Simulation summary

With rSCAN, we obtain for Si4W3 (space group I4/mmm, tetragonal) (under +2.25% shear between [110] and [001]) a density of states within about 0.2 eV of the Fermi level of 0.177 states/eV per atom.

With HSE06, we obtain for Hf4RhGa (space group P4/mmm) a density of states within about 0.2 eV of the Fermi level of 0.402 states/eV per atom.

Calculations on AuGaNSr (space group P4/nmm, tetragonal) with r²SCAN (remark: doubtful) yield a density of states within about 0.2 eV of the Fermi level of 0.258 states/eV per atom.

With LDA, we obtain for Ni6TaV (space group Cmmm, orthorhombic) (uniaxially strained by +1% along [100]) a density of states within about 0.2 eV of the Fermi level of 0.561 states/eV per atom.